crystal  system  theory  remark  electron affinity from the bulk CBM, averaged over both surfaces [eV]
slab model of the antipolar orthorhombic Pbca HfO2 (211) surface (free-standing, 2 cation layers)  indices in the a, b, c = 10.0, 5.2, 5.0 Å setting, adsorbate-free  r2SCAN+rVV10  not checked against measurements; the k-mesh can miss a band edge  2.61
isolated slab with 8 metal-atom layers built from bulk P42/nmc ZrO2 in the (100) orientation  reference cell for hkl: 3.6 × 3.6 × 5.2 Å, O → NH substitutions per face: 1 per 37 Å²  r2SCAN+rVV10  not checked against measurements; it may have no barrier to the lower form; sensitive to the arrangement of H; only metastable; the k-mesh can miss a band edge  1.97